DFT results

| formula | space group | system | theory | remark | result |
|---|---|---|---|---|---|
| Fe2Ni5 | R-3m | (11-20) surface, 4.9 Å film | GGA-PBEsol | - | surface energy σ 2.71 J m-2 |
| D019 Fe3Ge (10-11) surface | - | 15.1 Å thick | GGA-PBEsol | - | magnetic moment 1.57 Bohr magnetons per atom |
| Fe4SiGe3 | Im-3m, cubic | - | HSE | doubtful: it includes the strain energy of another functional's geometry | mixing energy relative to FeSi and FeGe in the Pm-3m structure 34.11 meV per atom |
| V2Te3 | R-3, rhombohedral | - | r²SCAN | not the ground state | cell volume per atom 25.3 Å³ per atom |
| americium monoantimonide | R-3m, rhombohedral | Ga atom occupying a Sb lattice site, 1 of 14 replaced | GGA-PBEsol | doubtful | density of states N(E) averaged over approximately EF ± 0.4 eV 2.363 states/eV per atom |
| Pd3Sb2 | Ibam | (010) surface, 16.3 Å film | r²SCAN | - | average nearest-neighbor distance 2.646 Å; extent of the slab's atomic coordinates along the surface normal 14.21 Å; minimum atomic pair distance r_min 2.624 Å |
| Nb2Mo | I4/mmm, tetragonal | - | LDA | doubtful: it includes the strain energy of another functional's geometry | formation energy -0.08 eV/atom |
| Ti2Ru4SnGe | P4/mmm | - | SOGGA | - | calculated E_gap 0.00 eV |